Calculated properties

According to LDA, MgAl2S2Se2 (R-3m) (-0.8% isotropic strain within the (0001) plane) has an electron band mass of 0.19 mₑ.
According to PBEsol, ordered PdGe0.5Si0.5 (Pmn21) (uniaxial strain ε = +0.75% along [001]) has an atomic volume of 15.2 Å³ per atom.
According to optB88-vdW, In4S3Te3 (C2/m) has a ΔEf of -0.47 eV/atom.
At the HSE06 level, a two-dimensional (2D) nanosheet of GeCrTe3 (isotropic in-plane strain of +3.6%) shows a net spin moment of 0.60 μ_B/atom.
According to PBE+D3(BJ), KLiHI (P4mm) (+3% biaxial strain in the (100) plane) has an atomic volume of 27.6 Å³ per atom.
At the PBEsol level, GeTi2O6 (C222) (remark: doubtful) shows an electron band mass of 1.61 mₑ.
At the PBE+U level, LiFeTaO4 (P4122) shows a ΔEf of -2.67 eV/atom.
At the PBEsol level, anti-K2NiF4-type Sr4Sb2O (under +4.5% shear between [100] and [001]) shows an energy difference ΔE with respect to the unstrained lattice of 4.675 meV per atom and a shear stress of 1.111 GPa.